Computed values

compound	method	E<sub>a</sub> from the adsorbed reactant [eV]
reaction Rh(Cp)* → Rh(cyclo[CCHCHCHCH])* + H* on Rh(100)	RPBE//rev-vdW-DF2	1.46